Computed values

Q: What does hybrid DFT (HSE06) give for a neutral Mg-on-Sc antisite (14-fold site) in MgSc3Au2 (space group P4/mmm) (54-atom cell)?
A: The average DOS within approximately ±0.4 eV of the Fermi level is 0.563 states/eV per atom.